Computed values

Q: What does hybrid DFT (HSE06) give for GdCuO₂ (P6₃/mmc, hexagonal) (at a pressure of 3 GPa)?
A: The theoretical band gap is 3.8 eV.

Task: estimate the hybrid DFT (HSE06) result for Pt₈NiPd (P4/m, tetragonal) (+0.8% biaxial strain parallel to (001)).
Answer: theoretical band gap 0.0 eV

Q: What does hybrid DFT (HSE06) give for GdYIr₃Ga (R3m, rhombohedral)?
A: The theoretical band gap is 0.0 eV.

Q: What does hybrid DFT (HSE06) give for In₅GaN₆ (P2/m, monoclinic)?
A: The theoretical band gap is 1.0 eV.

Q: What does hybrid DFT (HSE06) give for full-Heusler HfCo₂Sn?
A: The theoretical band gap is 0.0 eV.

Q: What does DFT-PBEsol give for SrCu₂Ga (C2/m, monoclinic)?
A: The theoretical band gap is 0.0 eV.

Task: estimate the DFT (r2SCAN) result for Zn₂Hf₂S₅O (P1, triclinic).
Answer: theoretical band gap 1.9 eV

Task: estimate the SOGGA result for TiAl3-type Pd3In (I4/mmm) (+2% biaxial strain in the (110) plane).
Answer: theoretical band gap 0.0 eV